r²SCAN+rVV10 predicts that a nanosheet of InGa2Se2S has a VBM depth below vacuum of 6.12 eV.

r²SCAN gives the (11-20) facet of AlGa2As3 (P3m1, no. 156) (film 6.0 angstroms in thickness) a VBM depth below vacuum of 5.40 eV.

GGA-PBE predicts that the (010) surface of In2GaAlAs4 (Cm) (4.2 Å film) has a VBM depth below vacuum of 5.25 eV.

GGA-PBE gives the (100) facet of Al3P2As (I-4m2, no. 119) (film 9.9 angstroms in thickness) a VBM depth below vacuum of 5.52 eV.

GGA-PBEsol predicts that the (010) facet of Si3GeSn2 (Imm2, no. 44) (slab thickness 8.3 Å, H-passivated) has a VBM depth below vacuum of 4.39 eV.

GGA-PBE gives the (100) facet of o-HfO2 (Pca2_1, no. 29) (film 10.6 angstroms in thickness) a VBM depth below vacuum of 7.01 eV.

AM05 predicts that the (11-20) facet of ordered CdS0.8Se0.2 (R3m, no. 160) (film 4.2 angstroms in thickness) has a VBM depth below vacuum of 5.82 eV.

PBE+D3(BJ) gives the (110) facet of zinc blende GaSb (F-43m, no. 216) (film 13.2 angstroms in thickness) a VBM depth below vacuum of 4.48 eV. Experimentally, it has an ionisation energy of 4.79 eV (single crystal, (110) face, 1x1 surface).

PBE+D3(BJ) gives a sheet of W2Mo2S5Te3 (Cm) (2 layers) (remark: doubtful) a VBM depth below vacuum of 4.67 eV.

DFT-LDA predicts that the (11-20) facet of Ge3SSeTe (P3m1, no. 156) (film 9.9 angstroms in thickness) has a VBM depth below vacuum of 4.89 eV.

GGA-PBE predicts that the (100) surface of SnGeO4 (I-4m2) (3.9 Å film) has a VBM depth below vacuum of 7.64 eV.

PBE+D3(BJ) gives a sheet of 2H-SnS2 (P-3m1) (2 layers) a VBM depth below vacuum of 6.72 eV. When SnS2 (P-3m1) is measured, the ionisation energy is 6.44 eV (single crystal, 300 K, slight surface contamination, possible band bending, XPS).

PBE+D4 predicts that a nanosheet of Bi2Te2Se (R-3m, no. 166) (layer number N = 1) has a VBM depth below vacuum of 5.35 eV.

GGA-PBEsol predicts that the (100) facet of ordered CsCl0.2Br0.8 (I4/m, no. 87) (film 5.6 angstroms in thickness) has a VBM depth below vacuum of 5.46 eV.

PBE+D3 gives the (11-20) surface of LiCaAlF6 (P312) (10.0 Å film) a VBM depth below vacuum of 8.62 eV.

DFT-LDA predicts that the (010) surface of LaYO3 (P21/m) (7.6 Å film) has a VBM depth below vacuum of 4.58 eV.

WC gives the (001) facet of CdSb (Pbca, no. 61) (film 4.3 angstroms in thickness) a VBM depth below vacuum of 4.40 eV.

WC predicts that the (11-20) facet of wurtzite AlP (P6_3mc, no. 186) (film 5.8 angstroms in thickness) has a VBM depth below vacuum of 5.79 eV.

GGA-PBE predicts that the (110) facet of CsRbPtCl6 (F-43m, no. 216) (film 11.0 angstroms in thickness) has a VBM depth below vacuum of 6.76 eV.

HSE06@PBE predicts that a film with its surfaces parallel to the (010) planes of Ga2AlP3 (roughly 12 Å in thickness, corresponding to a {110} face of the cubic parent) has a VBM depth below vacuum of 5.95 eV.

GGA-PBEsol gives a nanosheet of Bi3SbSeSTe4 (remark: doubtful) a VBM depth below vacuum of 5.27 eV.

HSE06@PBE gives a nanosheet of ordered GaSe0.5S0.5 (P3m1, no. 156) (2-layer) (remark: doubtful) a VBM depth below vacuum of 6.38 eV.

HSE06@PBE gives a sheet of 3R-ZrCl2 (R3m) (1 layer) a VBM depth below vacuum of 4.11 eV.

GGA-PBEsol predicts that the (11-20) surface of PbSnSSe (R3m) (6.3 Å film) has a VBM depth below vacuum of 4.29 eV.